Within HISS, a thin film exposing the (11-20) face of IrRhZn4Si2 (~8 Å thick, outermost Ir replaced by Co) is found to have an E_vac − EF of 4.99 eV. Within r2SCAN+rVV10, a sheet of AgC2S2O6F6 [P-1] (1 layer) is found to have an E_vac − EF of 7.02 eV. a (11-20)-oriented YAuSi surface [P6_3mc, #186] (6.4 Å thin film) was studied in DFT-HSE06, where its E_vac − EF equals 4.27 eV. A thin film exposing the (010) face of MnB4 (~11 Å thick, outermost B replaced by Ga) was studied in DFT-HSE06 (remark: doubtful), where its E_vac − EF equals 4.23 eV.